Calculated properties

compound  symmetry  theory  saturation magnetisation μ_0M_s [T]  spin polarization ratio at the Fermi level [%]
Cs3Sr2CeO6  C2/m, no. 12  r2SCAN meta-GGA  0.047  -100